Calculated properties

When the (110) face of Ba₂As (Fm-3m) (film thickness 10.9 Å) is calculated with HSE06, the calculated band gap is 0.00 eV.